First-principles data

Zr9Mo4Pd in P6_3/mmc; DFT-r2SCAN; average Zr Bader charge: 0.84 e; average Mo Bader charge: -1.33 e; average Pd Bader charge: -2.28 e